## Mo$_2$Ti$_2$CN in I-4m2, (100) in-plane biaxial strain of +2.4%
PET-OMAD-S (machine-learned potential) results
V/N: 12.7 Å³/atom